Simulation summary

crystal  symmetry  theory  electron effective mass [electron masses]
Cd1 Pb1 Se2  Pmn2_1  GGA-PBE  1.10